When a 2D sheet of monoclinic ordered MoS$_{0.5}$Se$_{0.5}$Te [Cm] (1 layer) is calculated with r²SCAN (remark: doubtful: it includes the strain energy of another functional's geometry), the formation energy from the elements is -0.55 eV/atom.